1. F7 Fe1 Li4 (F-43m, cubic): PBEsol largest spin moment on one atom 4.156 μB